Computed values

r2SCAN+rVV10 run on Sc2TiO5 (space group Cmcm, No. 63) finished: calculated band gap = 3.63 eV